Computed values

When EuTiO3Cl in C2/m is calculated with r2SCAN, the mean phonon frequency (Eu) is 126 cm-1, the mean phonon frequency (Ti) is 297 cm-1, the mean phonon frequency (O) is 422 cm-1 and the mean phonon frequency (Cl) is 163 cm-1.
We ran r2SCAN on calcium gadolinium oxide (CaGd2O4) in Pnma and found that its mean phonon frequency (Ca) is 187 cm-1, its mean phonon frequency (Gd) is 141 cm-1 and its mean phonon frequency (O) is 360 cm-1.
We ran r2SCAN+rVV10 on aluminum selenide (Al2Se3) in P3m1 and found that its mean phonon frequency (Al) is 285 cm-1 and its mean phonon frequency (Se) is 151 cm-1.
We ran r2SCAN on KScSeS in R3m and found that its mean phonon frequency (K) is 129 cm-1, its mean phonon frequency (Sc) is 196 cm-1, its mean phonon frequency (Se) is 139 cm-1 and its mean phonon frequency (S) is 219 cm-1.